First-principles data

PET-MAD-S 1.6 (machine-learned potential) gives Ta2VC3 [Immm] (+1.2% (100) biaxial strain) an atomic volume of 11 A^3/atom.
DFT-PBEsol predicts that LaAg2 [P6/mmm] (on the lattice of LaZn2) has a lowest zone-centre optic mode frequency (negative when imaginary) of 74.78 cm⁻¹.
DFT-PBEsol gives Cd3HgTe4 [P-43m] (at 2 GPa) an atomic volume of 33 A^3/atom.
r2SCAN+D3(BJ) gives AlB6N7 [Fmm2] (at 4 gigapascals) an atomic volume of 9 A^3/atom.
DFT-PBEsol gives La2ScTiO6 [P4/mmm] (on the lattice of La2ScAlO6) an average nearest-neighbor distance of 2.097 Å and a mean bond length between the Ti site and its 6 nearest neighbours of 1.936 Å.
DFT-PBEsol predicts that Pt2AgCu3 [Pm] has a formation enthalpy of -0.1 eV/atom.
CHGNet 0.3.0 (machine-learned potential) predicts that a sheet of MoSSe (on the lattice of GeSSe) (remark: without LO-TO splitting) has a maximum zone-center phonon frequency (no LO-TO splitting) of 363 cm⁻¹.
PBE0@PBE gives ordered In1.5Ga0.5O3 [R3] a calculated smallest valence-to-conduction band gap at the same k-point of 3.404 eV.